With r²SCAN+U, we obtain for Ca3Fe2Zr2SiO12 (space group I41/acd) a volumetric mass density of 4.19 g/cc and a decomposition energy (negative if stable) of -9 meV atom⁻¹.

With r2SCAN meta-GGA, we obtain for the (100) surface of Rh2P (space group Fm-3m) a surface energy σ of 2.00 J m-2.

Calculations on tetragonal InZn₂PN₄ (space group I4̄, tetragonal) with HSE06 hybrid DFT yield a formation energy of -0.32 eV per atom.

With r2SCAN meta-GGA, we obtain for SrBrCl (space group F-43m) a formation energy of -2.62 eV per atom.